Computed values

Crystal & Space group & Case & Theory & Remark & Calculated band gap [eV] \\
\hline
In5PAs4 & Imm2 & (010) surface, 10.7 Å film & DFT-HSE06 & - & 1.43 \\
HgZn4S3Te2 & Cm & (010) surface, 6.1 Å film & DFT-HSE06 & - & 2.59 \\
ZrRb$_{2}$Cl$_{2}$I$_{4}$ & #12 & - & sX-LDA & - & 2.51 \\
CaNbB4 & P6/mmm & - & DFT-HSE06 & - & 0.00 \\
Co$_{4}$MnGe$_{6}$ & #121 & (001) surface plane, thickness t = 4.3 Å & HISS & - & 0.00 \\
Sc$_{3}$GeTe$_{2}$ & #15 & (010) surface plane, thickness t = 12.0 Å & r2SCAN+SOC & - & 0.00 \\
LaCO & #12 & - & HSE06@PBE & - & 4.68 \\
Mo$_{7}$W$_{5}$ & #12 & (100) surface plane, thickness t = 20.0 Å & DFT-HSE06 & - & 0.00 \\
Ru$_{4}$VHf$_{5}$ & #123 & - & DFT-HSE06 & not the ground state; doubtful & 0.00 \\
Sc$_{3}$Te$_{4}$ & #12 & (001) surface plane, thickness t = 12.6 Å & DFT-PBEsol & - & 0.00 \\
Lu2ZrO5 & Cmcm & (001) surface, 10.7 Å film & HISS+SOC & - & 5.12 \\
Ga$_{4}$PdSc$_{5}$ & #123 & (110) surface plane, thickness t = 9.4 Å & DFT-r2SCAN & - & 0.00 \\
Zn$_{2}$Cd$_{3}$SeTe$_{4}$ & #8 & - & WC & - & 0.43 \\
Ge5SSe3Te & R3m & - & DFT (LDA) & - & 0.25 \\
rutile MoO2 & P42/mnm & - & DFT-HSE06 & - & 0.00 \\
YSrSe$_{2}$F & #129 & (100) surface plane, thickness t = 4.1 Å & HISS & - & 2.72 \\